r2SCAN meta-GGA run on AlOs (Pm-3m), V_Al–He complex, He next to 7 Al and 7 Os, one Os atom moved from its own site to a site of Al finished: vibrational energy ħω of He in the fixed host (lowest of three modes) = 54 meV, vibrational energy ħω of He in the fixed host (middle of three modes) = 54 meV, vibrational energy ħω of He in the fixed host (highest of three modes) = 64 meV
r2SCAN meta-GGA run on tungsten disilicide (I4/mmm), interstitial He, most stable site, He next to 4 Si finished: vibrational energy ħω of He in the fixed host (lowest of three modes) = 95 meV, vibrational energy ħω of He in the fixed host (middle of three modes) = 100 meV, vibrational energy ħω of He in the fixed host (highest of three modes) = 100 meV
r2SCAN meta-GGA run on tantalum metal (Im-3m), interstitial He (He_{i}) diffusion, at the highest saddle for diffusion in three dimensions, He next to 3 Ta finished: vibrational energy ħω of He in the fixed host (lower of two modes across the path) = 80 meV, vibrational energy ħω of He in the fixed host (higher of two modes across the path) = 80 meV